Simulation summary

formula, symmetry, functional, bulk modulus K [GPa]
Al4NP2As, P-4m2, PET-OMat-S (machine-learned potential), 91
SrZn₃Ga, I4mm, DFT (PBEsol), 59